With HSE06, we obtain for Cu3HfO4 (space group C2/m, monoclinic) a calculated band gap of 2.12 eV.